{"compound": "a (10-11) grain boundary in Ru with C in hole 1 and C in hole 2", "method": "PET-MAD (a learned potential)", "GB segregation energy E_seg per defect [eV]": -0.213, "grain boundary excess volume [Å]": 0.978}
{"compound": "Σ = 5 (210) boundary in copper containing sulfur in interstitial void 1", "method": "PET-MAD (a learned potential, grain ang: 16, relaxed ang: 11)", "GB segregation energy E_seg per defect [eV]": -1.02, "grain boundary energy per unit area [J/m²]": -0.16, "grain boundary excess volume [Å]": 1.26}
{"compound": "a Σ5(210) grain boundary in Cu with its roomy atom taken out and its tight atom taken out, in a 2-fold cell", "method": "PET-MAD (a learned potential)", "GB segregation energy E_seg per defect [eV]": -1.19, "grain boundary excess volume [Å]": 0.337}
{"compound": "Σ3(112) CSL boundary in Mo hosting sulfur in interstitial void no. 2", "method": "PET-MAD (a learned potential)", "GB segregation energy E_seg per defect [eV]": -1.23, "grain boundary energy per unit area [J/m²]": -1.03, "grain boundary excess volume [Å]": 1.06}
{"compound": "a Σ19(116) grain boundary in Cu, second form, with C in hole 1 and C for its roomy atom", "method": "PET-MAD (a learned potential)", "GB segregation energy E_seg per defect [eV]": 0.282, "grain boundary energy per unit area [J/m²]": 1.05, "grain boundary excess volume [Å]": 0.663}
{"compound": "Σ = 13 (134) copper grain boundary with O inserted into interstice 1", "method": "PET-MAD (a learned potential, grain ang: 18, relaxed ang: 13)", "GB segregation energy E_seg per defect [eV]": -0.98, "grain boundary excess volume [Å]": 0.466}
{"compound": "a Σ5(210) grain boundary in Mo with C in hole 3", "method": "r²SCAN", "GB segregation energy E_seg per defect [eV]": -2.55, "grain boundary excess volume [Å]": 0.495}
{"compound": "Σ = 3 (112) boundary in molybdenum with the atom at its spacious site removed (2-fold cell)", "method": "PET-MAD (a learned potential)", "GB segregation energy E_seg per defect [eV]": -0.187, "grain boundary excess volume [Å]": 0.447}
{"compound": "Ru (11-21) GB with S_i (site 1) + S_i (site 2) + S_Ru (loose site) + S_Ru (tight site)", "method": "PET-MAD (a learned potential)", "GB segregation energy E_seg per defect [eV]": -1.01, "grain boundary energy per unit area [J/m²]": -2.41, "grain boundary excess volume [Å]": 2.85}
{"compound": "Σ11(332) grain boundary in Mo with S in hole 3 and O for its roomy atom and C for its tight atom", "method": "PET-MAD (a learned potential)", "GB segregation energy E_seg per defect [eV]": -1.43, "grain boundary excess volume [Å]": 1.60}
{"compound": "Σ = 5 (310) tungsten grain boundary modeled in a 2-fold cell with sulfur segregated to the spacious substitutional site", "method": "PET-MAD (a learned potential)", "GB segregation energy E_seg per defect [eV]": -1.90, "grain boundary excess volume [Å]": 0.715}